Calculated properties

At the PBE level, cubic Ir6Dy5Sb6 [Im-3m, #229] shows a density ρ of 12.48 g/cm^3, a formation energy ΔEcp relative to the most competing phases of 132 meV per atom and a N(EF) of 0.46 per eV per atom.
According to r2SCAN, tetragonal Rh2SrGe2 [I4/mmm, #139] has a density ρ of 7.64 g/cm^3, a formation energy ΔEcp relative to the most competing phases of -111 meV per atom, an atomization energy per atom of 4.93 eV atom⁻¹ and a N(EF) of 0.27 per eV per atom.
At the r2SCAN+rVV10 level, SrB2O4 [C2] shows a density ρ of 3.41 g/cm^3, a formation energy ΔEcp relative to the most competing phases of 32 meV per atom and an atomization energy per atom of 6.65 eV atom⁻¹.
According to r2SCAN, tetragonal Os2SrSb2 [I4/mmm, #139] (treated as non-magnetic) has a density ρ of 10.38 g/cm^3, an atomization energy per atom of 4.73 eV atom⁻¹ and a N(EF) of 0.32 per eV per atom.